Calculated properties

Crystal  Symmetry  Functional  Colour CIELAB (L*)  Colour CIELAB (a*)  Colour CIELAB (b*)  Colour CIELAB (C*)
ScRuPtIn  F4̄3m, #216  r²SCAN  72  3  -1  3
BaSr₂Al₆  P6/mmm, #191  r²SCAN  64  7  -19  20
YAu₂Sn  P6₃/mmc, #194  r²SCAN  77  3  0.00  3
Ba₂In₂Bi₂As  C2/m, #12  r2SCAN+rVV10  74  4  -1  4
Ac₂Pt₃GaSi₄  P4̄m2, #115  r²SCAN  75  0.00  6  6
ordered BaMg₀.₅Zn₁.₅In₂  P4̄m2, #115  r²SCAN  78  2  -2  3
Ca2NiCu2  Immm  r²SCAN  81  0.00  6  7
ordered Mg₂.₅Zn₀.₅Pd  Pbam, #55  r²SCAN  89  0.00  5  5
Zr₂TiBi  P4/mmm, #123  r²SCAN  77  0.00  0.00  0.00
NiHg  Pm-3m  r²SCAN  67  16  -16  22
La2NiBi4  P-4m2  r2SCAN+rVV10  69  4  -2  4
CrMnRuSb  F-43m  r²SCAN  75  -1  2  3
Mg5Pd4Au  P4/mmm  r²SCAN  85  6  3  7
WMo₂Fe  Cmmm, #65  r²SCAN  81  1  2  2
Ni₂PtAl₃  P4/mmm, #123  r²SCAN  69  2  -9  9
Mg₄AuSn₃  P4/mmm, #123  r²SCAN  91  3  1  3